DFT results

crystal  symmetry  case  theory  calculated band gap [eV]
C2N4O4Te3  No. 15  under uniaxial strain of -2.4% in the [010] direction  HSE06+D3  1.24
Ag2Cs2HfS4  No. 21  -  evGW@r2SCAN  3.68